With ωB97M-V/SMD//B3LYP-D4, we obtain for the second transition state in the aqueous cleavage of the Zr-O bond of Zr(OH)3-OZr(OH)3 (a cluster model of ZrO2) by HF (3 further explicit waters, etchant at 1 mol/L, a path on which the metal first binds the new group; at this point: Zr-O breaks) a Wiberg bond order between the central Zr and the leaving O of 0.05, a net atomic charge of the zirconium centre from intrinsic atomic orbitals of 1.83 e and a partial charge on the leaving oxygen from intrinsic atomic orbital analysis of -0.85 e.